Calculated properties

According to r2SCAN, 33R-silicon carbide (R3m) (-0.8% uniaxial strain along [0001]) has a hole effective mass (harmonic mean over directions) of 0.610 m_0, an E_strain of 1.181 meV per atom and a σ (uniaxial, tension positive) of -4.603 GPa. In experiments on unstrained SiC (4H, P63mc), the hole mass is 1 m_e (density-of-states).
According to optB88-vdW, CdPbSe2 (P3m1) (remark: doubtful: it includes the strain energy of another functional's geometry) has a heat of formation of -0.44 eV atom⁻¹.
At the MACE-MPA-0 (machine-learned potential) level, gamma titanium aluminide (-1.2% biaxial strain in the (100) plane) shows an E_strain of 3.746 meV per atom and an avg. in-plane stress (+ = tension) of -3.133 GPa.
At the HSE06 level, W2SSe3 (P-3m1) (P-3m1 order with 5% unlike pairs) shows a calculated Eg of 1.21 eV.